Computed values

PBEsol+DMFT run on post-perovskite NaCoF3, (110)-oriented surface, film 5.7 angstroms in thickness finished: largest lasting moment of a d shell in the paramagnet = 2.928 μB, largest instantaneous moment of a d shell = 2.942 μB
PBEsol+DMFT run on 1T-vanadium(IV) sulfide, Sc incorporated on the vanadium sublattice, substitution level 1/9 finished: largest lasting moment of a d shell in the paramagnet = 0.485 μB, largest instantaneous moment of a d shell = 1.849 μB